{"formula": "C5H8F4N2O", "sg": "C2/c", "case": "+1.5% (001) biaxial strain", "xc": "HSE06+BSE", "lowest direct exciton binding energy [eV]": 3.272, "n(589 nm) with excitonic effects": 1.606}
{"formula": "F6 K2 La1 Na1", "sg": "I4/m", "case": "+0.75% (001) biaxial strain", "xc": "HSE06+BSE", "remark": "doubtful", "lowest direct exciton binding energy [eV]": 2.775, "lowest bright exciton energy [eV]": 6.330, "n(589 nm) with excitonic effects": 1.473}